{"formula": "BiSr4P2", "sg": "I-42d", "case": "Sn replacing Bi, 25% Sn", "xc": "HSE06", "DOS within ~0.4 eV of E_F [states/eV per atom]": 0.454}
{"formula": "AsP3", "sg": "Pm", "xc": "r2SCAN+D3(BJ)", "remark": "doubtful: the cell's symmetry or starting geometry may have kept it from a lower structure", "average interlayer spacing [angstrom]": 3.950}
{"formula": "Mo2FeCsO8", "sg": "P-3", "case": "neutral Fe-on-Mo antisite defect, 36-atom cell", "xc": "r2SCAN", "remark": "not the ground state", "total spin magnetic moment of the cell [μ_B]": 17, "largest single-site spin moment (m_max) [μ_B]": 4.026}
{"formula": "ordered Ca3Ga0.5Al0.5", "sg": "I4/mmm", "case": "(1 0 0) slab, 10.5 Å film", "xc": "vdW-DF3-opt1", "DOS within ~0.2 eV of E_F [states/eV per atom]": 0.862}
{"formula": "CdAt3", "sg": "C2", "case": "I replacing At (site 1 of 4), 1 in 24", "xc": "PET-MAD-S 1.6+D3(BJ) (machine-learned potential)", "remark": "doubtful: it relaxed to a cell whose proportions differ from the given one's by over 8%", "substitution energy E_sub [eV]": -0.33}
{"formula": "Mn3N2", "sg": "P4/mmm", "xc": "PBEsol", "a [angstrom]": 2.813, "unit cell dimension c [angstrom]": 11.57}
{"formula": "InAg2Zr", "sg": "P4mm", "xc": "MS-PBEl", "remark": "doubtful: it includes the strain energy of another functional's geometry", "formation energy per atom [eV/atom]": -0.15}
{"formula": "TiNi2Ga", "sg": "P4/mmm", "case": "neutral Ti vacancy, 32-atom cell, from the pure elements", "xc": "SevenNet-l3i5 (machine-learned potential)", "defect formation energy [eV]": 2.08}
{"formula": "ordered PtSe1.5Te0.5", "sg": "P21/m", "case": "two-dimensional structure, 1 layer", "xc": "HSE06+D3(BJ)", "remark": "doubtful: this k-mesh is coarse for a metal", "valence band maximum below the vacuum level [eV]": 5.57}
{"formula": "Nb3Ta10", "sg": "P-1", "case": "neutral vacant Nb site (site 2 of 2), 26-atom cell, Ta-rich", "xc": "HSE06", "remark": "doubtful: it includes the strain energy of another functional's geometry", "defect formation energy [eV]": 3.12}
{"formula": "Zn2AuMg", "sg": "I4/mmm", "case": "(1 0 0) slab, 10.1 Å film", "xc": "LDA", "remark": "doubtful: it includes the strain energy of another functional's geometry", "surface energy [J m-2]": 1.24}
{"formula": "FePd7", "sg": "Fm-3m", "case": "Ni substituting for Fe, 1 in 4", "xc": "r2SCAN", "DOS within ~0.4 eV of E_F [states/eV per atom]": 1.049, "DOS spin polarization near E_F [%]": -49.81, "total spin magnetic moment of the cell [μ_B]": 22.34, "largest single-site spin moment (m_max) [μ_B]": 3.634}
{"formula": "A15 IrNb3", "case": "Li replacing Ir, 1 in 8", "xc": "r2SCAN", "a [angstrom]": 5.150, "mean dopant–neighbour distance over the 12 closest atoms [angstrom]": 2.897, "change in cell volume per atom [%]": 0.001}
{"formula": "TaPt9Ga2", "sg": "P4/mmm", "case": "neutral Ga vacancy, 24-atom cell", "xc": "v2-sregTM", "DOS within ~0.4 eV of E_F [states/eV per atom]": 0.566}
{"formula": "chalcopyrite SnZnP2", "sg": "I-42d", "case": "vanadium replacing Sn, 1 in 8", "xc": "PET-OMat-S+D3(BJ) (machine-learned potential)", "substitution energy E_sub [eV]": 0.83}
{"formula": "Y2CoNiB2N2", "sg": "P-4m2", "case": "Zn substituting for Co, 1 in 4", "xc": "PBEsol", "DOS within ~0.4 eV of E_F [states/eV per atom]": 0.355}
{"formula": "Zn2RuSi", "case": "(10-10)-oriented slab, about 10 Å thick (on the ordered crystal's own axes), with Rh for the outermost Ru", "xc": "HSE06", "E_vac − E_F [eV]": 4.21}
{"formula": "Pt2Rh4Sc2B", "sg": "I4/mmm", "xc": "SevenNet-0 (machine-learned potential)", "K_0 [GPa]": 185}
{"formula": "Nb6AlMg2C3", "sg": "Cm", "xc": "r2SCAN", "volume [Å3/atom]": 15.4}
{"formula": "HfMgAs2", "case": "(11-20)-oriented slab, about 8 Å thick (on the ordered crystal's own axes), with P for the outermost As", "xc": "HSE06", "computed minimum vertical band gap [eV]": 0.606}
{"formula": "Fe4Mn3", "sg": "R3m", "xc": "MEAM (force field)", "remark": "not the ground state", "lowest q = 0 optical phonon frequency ν_opt (minus sign if imaginary) [cm^-1]": 41.03}
{"formula": "AgIn2SbTe2", "sg": "I-4m2", "xc": "BEEF-vdW", "volume [Å3/atom]": 36.7}
{"formula": "Ge5Si11", "sg": "P3m1", "case": "neutral Si vacancy (site 7 of 11), 64-atom cell, Si-rich", "xc": "PBEsol", "remark": "doubtful: the cell, or its vacuum, may be too small for this result", "defect formation energy [eV]": 2.63}
{"formula": "SnPbK2As2", "sg": "P3m1", "case": "(11-20) slab, 6.3 Å film", "xc": "TM", "electron affinity χ [eV]": 2.71}
{"formula": "Y2PdPtGa4Al8", "sg": "I4/mmm", "xc": "MACE-MPA-0 (machine-learned potential)", "volume [Å3/atom]": 18.5}
{"formula": "MnHf5Sb2", "sg": "C2/c", "case": "neutral vacant Hf site (15-fold site), 32-atom cell, from the pure elements", "xc": "PBEsol", "defect formation energy [eV]": 2.71}
{"formula": "WTa2Se2Te4", "sg": "P3m1", "xc": "HSE03", "DOS within ~0.4 eV of E_F [states/eV per atom]": 0.481}
{"formula": "CrV3Se8", "sg": "R-3m", "case": "Sb replacing Se (next to 1 Cr and 2 V), 1 in 16", "xc": "HSE06", "remark": "doubtful", "total spin magnetic moment of the cell [μ_B]": 11.47}
{"formula": "SrAg4Ge2", "sg": "Cmmm", "case": "(100) surface, 6.6 Å film", "xc": "PBEsol", "surface energy [J m-2]": 1.03}
{"formula": "Ag5Au", "sg": "P-62m", "case": "Pd replacing Ag (next to 9 Ag and 3 Au), 1 in 30", "xc": "r2SCAN+SOC", "DOS within ~0.4 eV of E_F [states/eV per atom]": 0.259}
{"formula": "Sn3Ti2S4Se6", "sg": "Cm", "case": "two-dimensional structure, 2 layers", "xc": "rVV10", "remark": "doubtful", "electron affinity χ [eV]": 5.69}
{"formula": "Al2PtHf6", "sg": "P-62m", "xc": "HSE12", "DOS within ~0.4 eV of E_F [states/eV per atom]": 0.517}